DFT results

Within r2SCAN, CHf₄N₄W in I4mm is found to have a crystal density of 14.05 g/cc, a mean nearest-neighbour distance of 2.224 angstrom, a unit-cell edge length a of 3.172 angstrom, a c lattice constant of 22.69 angstrom and an average distance from the W site to its 6 nearest neighbors of 2.252 angstrom. STe₃WZr in P3m1 was studied in LDA, where its E_form equals -0.51 eV per atom. Within r2SCAN, PbGe2SeTe2 in I4/mmm is found to have a directional harmonic mean hole mass ⟨1/mh*⟩⁻¹ of 0.066 m₀. C₂₆H₁₂Cl₄GaS₁₄ in P2₁/m was studied in TM (remark: doubtful: it includes the strain energy of another functional's geometry), where its E_form equals -0.03 eV per atom. Within PBEsol, Cu₅NiRh₄ in P3m1 (at the lattice parameters of Co₄NiCu₅) is found to have a D(E) averaged from about 0.2 eV below to about 0.2 eV above EF of 0.890 states/eV per atom, a spin polarization near the Fermi level of -9.85 % and a largest local spin magnetic moment μ_spin of 0.543 μB. Within r2SCAN, Hf4CN in Cmmm is found to have a volume per atom of 15.7 Å3/atom. Co₂Cu₃ in R3̄m was studied in r2SCAN+rVV10, where its net magnetization equals 0.71 Bohr magnetons per atom. CrGa₂MgRh₄ in P4/mmm was studied in HISS, where its computed band gap Eg equals 0.00 eV.